Simulation summary

ZnInGaO4 [R3m], Ta on Ga's site, ordered model, charge +2 | r2SCAN meta-GGA | distance from Ta to O (the 3 nearest O) 1.90 Å | stretching force constant between Ta and O (the 3 nearest O) 20.5 eV/Å² | distance from Ta to O (the 4th to 5th nearest O) 1.98 Å | stretching force constant between Ta and O (the 4th to 5th nearest O) 9.8 eV/Å²